DFT results

single Ga atom on freestanding pristine monolayer 1T-PtS2, adatom binding site, substrate supercell of 48 atoms by r2SCAN+rVV10 (remark: the spin state depends on the k-mesh) -> E_HOMO vs. vacuum level on the side with the atom -4.71 eV, energy of the lowest unoccupied state referenced to the atom-side vacuum level -4.45 eV